Simulation summary

GeSb2Se4 (I-4m2)
functional: PW91
remark: doubtful: it includes the strain energy of another functional's geometry
ΔE_f: -0.1 eV atom⁻¹

GeSe, 2D sheet, biaxially strained in plane by +0.5%
functional: PET-OMat-S (machine-learned potential)
total energy per atom referenced to zero strain: 0.377 meV atom⁻¹
average in-plane stress σ_2D (+ tensile, − compressive): 0.204 N/m

AlBN2 (P-4m2), ε_biax = +2% in the (110) plane, all other strains zero
functional: RPBE+D3
computed band gap: 3.1 eV

β-tridymite SiO2 (P6_3/mmc)
functional: SevenNet-l3i5 (machine-learned potential)
ΔE_f: -2.8 eV atom⁻¹
observed: SiO2 (alpha, P3121): formation enthalpy = -910.94 kJ/mol (298 K)

wurtzite CdS
functional: r2SCAN+SOC
incompressibility: 60 GPa
observed: bulk modulus = 62 GPa (wurtzite, 298 K)

Ta3SbO10 (P4mm), 3 GPa
functional: PBEsol
ΔV/V_0: -2.143 %

SnS2 (Fd-3m)
functional: r2SCAN+D3(BJ)
computed band gap: 1.4 eV
observed: SnS2 (P-3m1): band gap = 2.28 eV (single crystal, p-type, halogen-free vapor transport, 5% excess sulfur)

CsInNb2O7 (P4/mmm)
functional: MACE-MPA-0 (machine-learned potential)
atomic volume: 16 Å³ per atom

beta-Si3N4, 9 GPa
functional: optB88-vdW
electron effective mass: 0.50 mₑ
observed: Si3N4 (amorphous): electron mass = 0.5 m_e (film, approximate value)

L10 TiAl, 3 GPa
functional: PBEsol
atomic volume: 15 Å³ per atom

ZrWTe8 (P422), biaxially strained by +1% in the (110) plane
functional: PBEsol
out-of-plane strain normal to (110): -0.449 %

Ba4Al2TaNbO12 (I4/mmm)
functional: HSE06@PBE
computed smallest direct gap: 2.601 eV